DFT results

Q: What does ωB97X-D3(BJ) give for gaseous SnHEt3⁺ (doublet, cation of: triethylhydridotin)?
A: The ∠(C–Sn–H)_max is 118 deg.